DFT results

## hydroxyl-covered monoclinic HfO2(-111) with OH densities of 2.3 nm⁻² (terminal) and 2.3 nm⁻² (bridging), surface Hf atom (bonded to 6 O, and to S of the adsorbate; 1.6 Å below the adsorbate-free surface's top heavy atom) beside intact adsorbed thiophene, 0.76 nm⁻² coverage
PBEsol ΔSCF on r2SCAN+rVV10 geometries results
remark: its lab check passed, but had no case like this; its calibration, in a metal, may not carry over; less sure for a transition metal in a compound
core-level Hf 4f7/2 binding energy (from the vacuum level of the adsorbate-free surface, calibrated to one measured line): 21.17 eV